DFT results

Crystal & Space group & System & lab value & Method & Remark & Result \\
\hline
monoclinic barium bismuth oxide & C2/m, no. 12 & +2% (001) biaxial strain, out-of-plane dimension fixed & - & HSE06 & - & calculated smallest direct gap 1.743 eV \\
K2Li2TiSe4 & C222, no. 21 & - & - & r²SCAN+D3(BJ)-ATM & without LO-TO splitting & highest zone-center phonon 464 cm-1 \\
CeCoGe3 & I4mm, no. 107 & uniaxial strain ∥ [100]: -0.5% & - & PBEsol & - & lowest optical phonon at the zone centre (negative if imaginary) 109.5 cm⁻¹ \\
YZrInGa & P4mm, no. 99 & using the ScZrInGa cell parameters & - & AM05+SOC & - & density of states within about 0.2 eV of the Fermi level 0.871 states/eV per atom \\
ordered MgSi0.75Ge0.25N2 & P1, no. 1 & uniaxial strain ∥ [010]: -1.2% & - & r2SCAN & - & lowest optical phonon at the zone centre (negative if imaginary) 199.6 cm⁻¹; mean electronic relative permittivity 4.204; long-wavelength refractive index (mean over directions) 2.050 \\
SrCdBiF & P4/nmm & +2% uniaxial strain along [110] & - & PET-OMat-S (machine-learned potential) & - & lowest optical phonon at the zone centre (negative if imaginary) 40.97 cm⁻¹ \\
FeV & Pm-3m & - & ordered moment = 0.91 μB (for Fe, ordered alloy, average Fe moment) & LDA & - & density of states within about 0.2 eV of the Fermi level 1.491 states/eV per atom; mean Fermi velocity 2.649 10⁵ m/s; spin polarisation near the Fermi level 57.00 %; largest spin moment on one atom 0.711 μB \\
RbNa2TaSe4 & I-42m & - & - & r²SCAN+D3(BJ) & without LO-TO splitting & highest zone-center phonon 276 cm-1 \\